First-principles data

According to HISS, the (O_i–H_i) defect complex in zinc-blende SiGe [F-43m] (an ordered alloy, net spin 1 μB at charge 0 and 0 μB at charge -1) (remark: one charge is never the lowest (negative U); this method missed its lab check) has an acceptor level (0/-) above Ev of 0.73 eV and an acceptor level (0/-) below Ec of 0.63 eV.